Simulation summary

| formula | system | functional | remark | ²H C_Q [MHz] | EFG tensor asymmetry |
|---|---|---|---|---|---|
| amorphous InGaZnO4 of low density (4.75 g/cm³) | H atom (neighbours Ga at 1.54 Å (which has 3 O); nearest O at 2.80 and 2.81 Å) at interstitial H (charge -1; as H on metal; nearest metals Ga at 1.5 Å, Ga at 3.6 Å, Ga at 3.6 Å and Zn at 3.9 Å) | r2SCAN meta-GGA | such values missed their lab check, which had only other elements; a learned potential made the glass; usually not the lowest form at this charge | 0.078 | 0.01 |